Ru2Ir3Co2 in C2/m, (100) face, 13.0 Å thick layer
functional: PET-OMat-S (machine-learned potential)
surface energy per unit area: 2.4 J/m^2

niobium oxide tribromide in P-421m, neutral Nb vacancy defect, 40-atom supercell, referenced to the pure elements
functional: DFT-LDA
remark: doubtful: it includes the strain energy of another functional's geometry
defect formation energy: 8.4 eV

Rb4HCl2Br in P2/m, neutral Cl vacancy defect (site 2 of 2), 32-atom host supercell
functional: WC
net spin magnetic moment per cell: 1 μB
maximum local spin moment: 0.119 μB

Mg2Sc2MnS6 in C2/m, (110) face, 15.7 Å thick layer
functional: PBEsol+DMFT
calculated VBM–CBM gap: 1.6 eV

chalcopyrite cadmium tin diphosphide
functional: DD-r2SCANH
calculated largest gap near EF: 1.233 eV
calculated energy separation between the highest filled and lowest empty states: 1.233 eV
lab value: band gap 1.2 eV

Au4Cu2Zn3 in C2/m, (010) face, 7.6 Å thick layer
functional: DFT (r2SCAN)
workfunction: 4.6 eV

L12 FePd3, (311) face, 5.8 Å thick layer
functional: DFT (r2SCAN)
mean distance to the closest neighbouring atom: 2.550 Å
slab thickness between the outermost nuclei: 4.611 Å
closest atom–atom distance: 2.449 Å

MgCu2SiSe3Te in Cm, (010) face, 12.2 Å thick layer
functional: HISS
E_vac − E_CBM: 3.5 eV

NbW in Fd-3m, (111) face, 14.8 Å thick layer
functional: hybrid DFT (HSE06)
remark: doubtful: it includes the strain energy of another functional's geometry
surface energy per unit area: 3.2 J/m^2

skutterudite rhodium triphosphide
functional: TASK
average DOS within approximately ±0.4 eV of the Fermi level: 0.109 states/eV per atom

Ir2CoGa4 in R-3m, substitutional Rh impurity at the Ir site, on 1 of 8 sublattice sites
functional: r2SCAN+SOC
ΔE_sub: -0.3 eV

Sc4RuCo in I422, (100) face, 6.3 Å thick layer
functional: DFT (r2SCAN)
mean distance to the closest neighbouring atom: 2.446 Å
slab thickness between the outermost nuclei: 5.097 Å
closest atom–atom distance: 2.371 Å

MnFe14Ga in Cmmm, neutral Fe vacancy defect (site 3 of 6), 32-atom host supercell
functional: DFT (PBEsol)
average DOS within approximately ±0.4 eV of the Fermi level: 1.030 states/eV per atom
DOS spin polarization near EF: 24.31 %
net spin magnetic moment per cell: 59.3 μB
maximum local spin moment: 2.257 μB

sodium metaniobate in Pmc21, neutral O vacancy defect (site 2 of 4), 40-atom supercell, referenced to the pure elements
functional: MACE-MPA-0 (machine-learned potential)
remark: doubtful: a label or description may not fit the structure that was computed
defect formation energy: 4.3 eV

Pt12AuSb3 in P4/mmm, substitutional Zn impurity at the Pt site (site 1 of 5), on 1 of 24 sublattice sites
functional: DFT (r2SCAN)
unit cell dimension a: 4.027 Å
lattice parameter c: 16.21 Å
average of the 12 shortest interatomic distances from the doping site: 2.828 Å
relative change in volume per atom: -0.283 %

MgHgI2, slab model of the (11-20) surface, film thickness ~8 Å, plane indexed on the ordered lattice, Cl replacing the outermost I atoms
functional: rMS-RPBEl
E_vac − E_CBM: 2.6 eV

AgCu5Zn4 in P4/mmm, (101) face, 11.4 Å thick layer
functional: DFT (PBEsol)
surface energy per unit area: 1.6 J/m^2

AgGa3Al in P63mc, (10-10) face, 7.7 Å thick layer
functional: DFT (PBEsol)
surface energy per unit area: 0.8 J/m^2

Mg2Pd3Sn in P-3m1, (10-10) surface, 15.6 Å film
functional: DFT (r2SCAN)
workfunction: 3.8 eV

Zr2C in R-3m, (11-20) surface, 5.0 Å film
functional: DFT-LDA
workfunction: 3.4 eV

LaCrAs2 in R-3m
functional: hybrid DFT (HSE06)
average DOS within approximately ±0.2 eV of the Fermi level: 0.068 states/eV per atom
DOS spin polarization near EF: -28.37 %
maximum local spin moment: 3.390 μB

CaCo2Si2N in I4/mmm
functional: hybrid DFT (HSE06)
average DOS within approximately ±0.2 eV of the Fermi level: 0.455 states/eV per atom

Ti4C2SbP in P-6m2, Pb substituting for Sb, 1 in 4
functional: r2SCAN+SOC
ΔE_sub: 0.3 eV

PtPd12In3 in P4/mmm, neutral Pd vacancy (site 5 of 5), 32-atom cell
functional: DFT (r2SCAN)
average DOS within approximately ±0.4 eV of the Fermi level: 0.870 states/eV per atom

Rb3NiO2 in P42/mnm, (100) face, 12.5 Å thick layer
functional: hybrid DFT (HSE06)
remark: doubtful
E_vac − E_CBM: 1.0 eV

Hf2Se3 in R-3, substitutional S impurity at the Se site, 8.33% S substitution
functional: TM
average DOS within approximately ±0.4 eV of the Fermi level: 0.421 states/eV per atom

TiCuAl in P-6m2, (11-20) face, 4.2 Å thick layer
functional: r2SCAN+rVV10
average DOS within approximately ±0.2 eV of the Fermi level: 1.109 states/eV per atom

Sr2Pt4NiSi3 in P-4m2, neutral Pt-on-Si antisite (4-fold site), 30-atom host supercell
functional: HISS
average DOS within approximately ±0.4 eV of the Fermi level: 0.374 states/eV per atom

zirconium trialuminide in C2/m, neutral Zr-on-Al antisite (site 3 of 3), 32-atom host supercell
functional: DFT (PBEsol)
remark: doubtful: it relaxed to a cell whose proportions differ from the given one's by over 8%
average DOS within approximately ±0.4 eV of the Fermi level: 0.320 states/eV per atom

Ta5Te2 in I4/mmm, nanosheet, 1L
functional: rMS-RPBEl
calculated VBM–CBM gap: 0.0 eV

CsLiCd3O4 in Cm, neutral Cd vacancy defect (site 1 of 3), 27-atom host supercell
functional: DFT (r2SCAN)
mean outward displacement of first-shell atoms from the defect site: 0.292 Å
max. displacement of host atoms: 0.429 Å

Nb3N in Pnma, (100) face, 5.5 Å thick layer
functional: DFT (PBEsol)
workfunction: 3.8 eV